Pnma SrH2(001) on P63/mmc MoSe2(0001)
functional: r2SCAN+rVV10 with HSE06 band edges
valence band offset (SrH2 relative to MoSe2): 0.124 eV
conduction band offset (SrH2 relative to MoSe2): 2.93 eV

orthorhombic Ag2SO4(011) deposited on cubic ZnAl2O4(110)
functional: r2SCAN+rVV10 with HSE06 band edges
valence band offset (Ag2SO4 relative to ZnAl2O4): 0.501 eV
conduction band offset (Ag2SO4 relative to ZnAl2O4): -2.38 eV

cubic ScPdSb(110) deposited on cubic GaN(110)
functional: r2SCAN+rVV10 with HSE06 band edges
valence band offset (ScPdSb relative to GaN): 2.20 eV
conduction band offset (ScPdSb relative to GaN): -0.400 eV

cubic CeO2(110) deposited on orthorhombic LaGaO3(001)
functional: r2SCAN+rVV10 with HSE06 band edges
valence band offset (CeO2 relative to LaGaO3): -0.194 eV
conduction band offset (CeO2 relative to LaGaO3): -2.22 eV

rhombohedral TlBiS2(01-12) deposited on cubic GaAs(100), coincidence cell 4
functional: r2SCAN+rVV10 with HSE06 band edges
valence band offset (TlBiS2 relative to GaAs): -0.173 eV
conduction band offset (TlBiS2 relative to GaAs): -1.08 eV

orthorhombic SnWO4(010) deposited on hexagonal GaN(11-20)
functional: r2SCAN+rVV10 with HSE06 band edges
valence band offset (SnWO4 relative to GaN): 0.807 eV
conduction band offset (SnWO4 relative to GaN): -0.615 eV

cubic CeO2(111) deposited on trigonal Ge2Sb2Te5(0001)
functional: r2SCAN+rVV10 with HSE06 band edges
valence band offset (CeO2 relative to Ge2Sb2Te5): -2.76 eV
conduction band offset (CeO2 relative to Ge2Sb2Te5): 0.384 eV

cubic Na2O(111) deposited on tetragonal Na2HgO2(001)
functional: r2SCAN+rVV10 with HSE06 band edges
valence band offset (Na2O relative to Na2HgO2): 0.188 eV
conduction band offset (Na2O relative to Na2HgO2): 0.989 eV

R-3m KYS2(10-14) on P-3m1 CaI2(0001)
functional: r2SCAN+rVV10 with HSE06 band edges
valence band offset (KYS2 relative to CaI2): 1.54 eV
conduction band offset (KYS2 relative to CaI2): 0.510 eV

F-43m InAs(110) on I-42d CuGaSe2(101)
functional: r2SCAN+rVV10 with HSE06 band edges
valence band offset (InAs relative to CuGaSe2): 0.249 eV
conduction band offset (InAs relative to CuGaSe2): -0.824 eV

hexagonal MoS2(0001) deposited on cubic Ar(111)
functional: r2SCAN+rVV10 with HSE06 band edges
valence band offset (MoS2 relative to Ar): 5.24 eV
conduction band offset (MoS2 relative to Ar): -3.73 eV

orthorhombic Na2PtO2(001) deposited on cubic InSb(110)
functional: r2SCAN+rVV10 with HSE06 band edges
valence band offset (Na2PtO2 relative to InSb): -1.20 eV
conduction band offset (Na2PtO2 relative to InSb): 1.90 eV

tetragonal CuBS2(101) deposited on monoclinic TaON(100)
functional: r2SCAN+rVV10 with HSE06 band edges
valence band offset (CuBS2 relative to TaON): 2.05 eV
conduction band offset (CuBS2 relative to TaON): 1.71 eV

orthorhombic CsS(101) deposited on tetragonal MgH2(110)
functional: r2SCAN+rVV10 with HSE06 band edges
valence band offset (CsS relative to MgH2): 1.18 eV
conduction band offset (CsS relative to MgH2): -0.993 eV

monoclinic InNbO4(11-1) deposited on monoclinic Rb2PaF7(001)
functional: r2SCAN+rVV10 with HSE06 band edges
valence band offset (InNbO4 relative to Rb2PaF7): 1.83 eV
conduction band offset (InNbO4 relative to Rb2PaF7): 0.778 eV

tetragonal TbVO4(110) deposited on monoclinic Ba2TiO4(010)
functional: r2SCAN+rVV10 with HSE06 band edges
remark: 4f levels left out
valence band offset (TbVO4 relative to Ba2TiO4): -2.01 eV
conduction band offset (TbVO4 relative to Ba2TiO4): -3.32 eV

Pn-3m Cu2O(110) on Fd-3m ZnGa2O4(110)
functional: r2SCAN+rVV10 with HSE06 band edges
valence band offset (Cu2O relative to ZnGa2O4): 2.93 eV
conduction band offset (Cu2O relative to ZnGa2O4): 0.459 eV

tetragonal AuI(001) deposited on trigonal BaZnO2(01-12)
functional: r2SCAN+rVV10 with HSE06 band edges
valence band offset (AuI relative to BaZnO2): 1.13 eV
conduction band offset (AuI relative to BaZnO2): -0.752 eV

rhombohedral MgTiO3(0001) deposited on cubic Si(111)
functional: r2SCAN+rVV10 with HSE06 band edges
valence band offset (MgTiO3 relative to Si): -4.10 eV
conduction band offset (MgTiO3 relative to Si): 0.0464 eV

tetragonal MgGeP2(100) deposited on hexagonal K3Sb(10-10), coincidence cell 2
functional: r2SCAN+rVV10 with HSE06 band edges
valence band offset (MgGeP2 relative to K3Sb): -0.530 eV
conduction band offset (MgGeP2 relative to K3Sb): 0.687 eV

P-3m1 Ag2BaS2(0001) on P63/mmc Na3P(0001)
functional: r2SCAN+rVV10 with HSE06 band edges
valence band offset (Ag2BaS2 relative to Na3P): -0.449 eV
conduction band offset (Ag2BaS2 relative to Na3P): 0.380 eV

orthorhombic CuSbS2(001) deposited on monoclinic As2Te3(001)
functional: r2SCAN+rVV10 with HSE06 band edges
valence band offset (CuSbS2 relative to As2Te3): -0.354 eV
conduction band offset (CuSbS2 relative to As2Te3): 0.620 eV

tetragonal Cu2HgGeS4(001) deposited on cubic SrTiO3(100)
functional: r2SCAN+rVV10 with HSE06 band edges
valence band offset (Cu2HgGeS4 relative to SrTiO3): 1.45 eV
conduction band offset (Cu2HgGeS4 relative to SrTiO3): -0.807 eV

tetragonal InGaAs2(100) [zincblende (110)] deposited on tetragonal MgF2(110)
functional: r2SCAN+rVV10 with HSE06 band edges
valence band offset (InGaAs2 relative to MgF2): 6.40 eV
conduction band offset (InGaAs2 relative to MgF2): -2.67 eV